Calculated properties

crystal	system	method	remark	a_iso(⁹¹Zr) [MHz]
baddeleyite (zirconium oxide)	defect pair of Ge replacing Zr and interstitial O, charge +1, spin 1/2, about C1 symmetry, nucleus: Zr with 8 O at 2.07 to 2.83 Å, 2.21 Å from the atom with the most spin	r2SCAN on HSE06 geometries	the isotropic part is numerically unsure by about 3 MHz; the isotropic part lacks core polarization; in a test radical the isotropic part was over 25% off the all-electron value	-0.28